Calculated properties

According to r²SCAN, Ru substituting for Ti in rutile TiO2 (N↑ − N↓ equivalent to 3 μB at q = +1 and 2 μB at q = 0, higher-lying local minimum at q = +1) (remark: depends on the cell's size; such values missed their lab check) has a relaxation energy in charge state +1, from the equilibrium geometry of charge state 0 of 0.76 eV, a Huang–Rhys factor on the q = +1 potential energy surface, starting from the q = 0 structure of 14, an effective harmonic phonon energy of the q = +1 potential energy curve in the +1/0 configuration coordinate diagram of 44 meV, a relaxation energy in charge state 0, from the equilibrium geometry of charge state +1 of 0.73 eV, a Huang–Rhys factor on the q = 0 potential energy surface, starting from the q = +1 structure of 14 and an effective harmonic phonon energy of the q = 0 potential energy curve in the +1/0 configuration coordinate diagram of 42 meV.
According to transition-state theory on RPBE with r2SCAN+rVV10's prefactor, a single Mo adatom on Ag(111) under 3% of biaxial tension (remark: not checked against measurements; only a scale, as the barrier is under 3 kT) has a site-to-site jump frequency per path along the easiest direction at 25 °C of 4.6e+11 s⁻¹, a site-to-site jump frequency per path along the easiest direction at 100 °C of 5.6e+11 s⁻¹, a site-to-site jump frequency per path along the easiest direction at 250 °C of 7e+11 s⁻¹ and a site-to-site jump frequency per path along the easiest direction at 400 °C of 7.9e+11 s⁻¹.
At the HISS level, interstitial H near the HfO2/GaAs(110) interface (1.7 Å into the amorphous HfO2 from interface 2, the lower (110) face of GaAs against HfO2, bonded to 1 O at charge +1, bonded to 1 Ga + 1 Hf at charge -1) (remark: one site in one model; shallow levels aren't counted; its depth differs with its charge) shows a charge state with minimum formation energy at the GaAs VBM of 1 e and a q(EF = E_CBM), GaAs of -1 e.
According to rev-vdW-DF2, N(CH3)2 ligand loss, Mo((CH3)3CN)2(N(CH3)2)2(ads) → Mo((CH3)3CN)2(N(CH3)2)(ads) + N(CH3)2(ads), on Mo(321) with 16.2 B atoms/nm² preadsorbed (surface cell area 1.67 nm²) (remark: this method missed its lab check on clean surfaces' barriers; an adsorbed state may be short-lived) has a forward activation barrier from the adsorbed reactant of 0.19 eV.
At the r2SCAN+rVV10 level, a surface N atom (bonded to 2 H and Al, and to Si of the adsorbate; donating an H bond to N; 0.2 Å above the adsorbate-free surface's top heavy atom; one of 2 alike) beside intact adsorbed SiH2Cl2 on AlN(10-10) surface with every topmost Al capped by one NH2 and every topmost N by one H (adsorbed at an areal density of 1.08/nm²) (remark: partly dissociated, with a bond stretched by over 18%) shows a N–H bond length of 1.02 Å, a N–Al bond length of 1.92 Å, a surface–adsorbate N–Si bond length of 1.92 Å and a H-bond distance between its own H and the accepting N atom of 2.34 Å.
According to r²SCAN, Zn substituting for Zr in amorphous Ru50Zr50 (arithmetic mean over sites) (remark: not checked against measurements; a learned potential made the glass; only 1 site gave a value) has a substitutional formation energy referenced to bulk Zn and bulk Zr of 1.19 eV.
At the r2SCAN+rVV10 level, a short-circuited TiN(111)/HfO2(001)/TiN(111) capacitor with a polar Pca2_1 film and Ti-terminated electrodes (8 cation planes thick, rock-salt TiN strained to fit the film, abrupt single-domain model, polarization counted from cubic fluorite, with 1 O added for each outermost cation at its top interface, at the top electrode) (remark: this method missed its lab check; includes any change in the interface's bonding) shows a change in electron Schottky barrier height on polarization reversal (P away from minus toward the electrode) of 0.72 eV and an effective screening length of the metal–ferroelectric interface of 0.062 Å.
According to HISS + transition-state theory with r2SCAN prefactors, H at an interstitial site of a-InGaSnZnO (In:Ga:Sn:Zn = 2:1:1:2) (remark: a learned potential made the glass; the activation energy is too high, to judge by measurements on In-Ga-Zn oxides) has a SD over samples of the activation energy for defect diffusion (charge +1, 100–400 °C) of 0.22 eV.
According to HSE06 ΔSCF on r2SCAN geometries, the nearest metal to an H on metal at interstitial H (charge -1) in amorphous InGaZnO4 (remark: not checked against measurements; a learned potential made the glass; without the cell's charged background, about 0.2 eV higher per unit of positive charge; some sites include a lasting rearrangement of the glass; most sites probably have a lower form) has a Zn 2p binding energy minus its mean value in the defect-free film (minimum over 31 Zn sites) of -0.62 eV, a Zn 2p binding energy minus its mean over Zn atoms in the defect-free film, highest of 31 sites where the atom in question is Zn of 0.49 eV and a ΔEB(Zn 2p) averaged over the 19 sites with a first coordination shell of 3 O and 1 H, measured from the mean Zn value in the film without defects of 0.01 eV.
According to r2SCAN-D4/SMD//B3LYP-D4, the aqueous oxidation of the Si-Si bond of SiH-Si at a corner of a ten-atom cage cut from silicon and capped with H, as on a (111) face (a cluster model of silicon) by H2O2 with HCl (3 further explicit waters, etchant at 1 mol/L, its parts already together, one-step oxidation) (remark: this method missed its lab check; another saddle is lower in this method) has an activation free energy at 25 °C (largest rise from the reactants or any earlier minimum) of 103.8 kJ/mol and a log10 of the Eyring rate constant per bond (s⁻¹) at 25 °C and 1 M preassociated etchant of -5.4.
According to B3LYP-D4/C-PCM, the second transition state in the aqueous cleavage of the Ge-O bond of Ge(GeH3)2(OH)-OGeH3 (a cluster model of germanium's native oxide) by H2O2 (keeping its O-O bond) (3 further explicit waters, etchant at 1 mol/L, associative path; at this point: H transfer) has a Ge–O distance to the leaving group of 1.928 Å and an imaginary frequency magnitude of 588 cm-1.
At the rev-vdW-DF2 level, AlH(CH3)(ads) on θ-CuAl2(001) (Al-term., 6.8 I/nm² preadsorbed) (surface cell area 1.46 nm²) (remark: this method missed its lab check on clean surfaces; the surface itself rearranges; it binds differently on the clean surface) shows a ΔΔE_ads vs. clean surface (positive = weaker binding) of -0.33 eV.
At the r2SCAN-D4//ωB97X-D3(BJ) level, Ir(EtCp)(CO)2 + CH3 → Ir(cyclo[C(CHCH3)CHCHCHCH])(CO)2 + CH4 in the gas phase (remark: the same calculation in ωB97M-V missed its lab check on activation energies) shows a ΔH‡ (298 K, doublet path, vs. separated reactants) of 18.0 kJ/mol.
At the r2SCAN on HSE06 geometries level, a defect pair of F substituting for O and Ti substituting for Hf in monoclinic HfO2 (space group #14) (charge -1, spin 1, on the O site with 3 Hf at a mean 2.08 Å, about C1 symmetry, nucleus: O with 2 Hf at 1.98 to 2.06 Å and 1 Ti at 2.13 Å, 2.13 Å from the atom with the most spin) (remark: in a test radical the isotropic part was over 25% off the all-electron value) shows an isotropic ¹⁷O HFCC of 0.79 MHz and a ¹⁷O anisotropic HFCC A_aniso (A∥ = A_iso + 2A_aniso) of -0.57 MHz.
At the LDA level, Ba/Ta co-doped tetragonal Hf0.5Zr0.5O2 (P42/nmc) with 3.12% Ba and 6.25% Ta on the cation sites (unstressed, disorder represented by a single Zr15Hf14Ta2BaO64 quasirandom cell) (remark: not checked against measurements; the tetragonal cell is distorted, and is tetragonal only on average) shows a pseudocubic lattice parameter, shortest axis of 5.057 Å, a middle pseudocubic lattice parameter of 5.063 Å and a largest of the three pseudocubic cell lengths of 5.119 Å.
According to r²SCAN, N diffusion along the coincidence interface of Cu(111) with O-terminated α-quartz SiO2(0001) (periodic interface cell with 4:1 surface cells, 0° between the lattices, SiO2 strain 2.8% × 2.8%) (remark: this method missed its lab check; an idealized interface; some host atoms leave their sites in the lowest form) has a relative stability of the N interstitial (energy above the lowest-energy N state there) of 0.16 eV.